rhombohedral trinickel diselenide (10-11)/tetragonal tin(IV) fluoride (001) interface / r2SCAN+rVV10 (remark: this method failed a lab check: work of separation) / interface separation energy: 0.647 J/m^2
cubic zinc sulfide (110)/trigonal thulium oxysulfide (01-11) interface / r2SCAN+rVV10 / interface separation energy: 0.766 J/m^2 / shortest interfacial contact distance: 2.04 Å / interface dipole potential step ΔV: 1.18 eV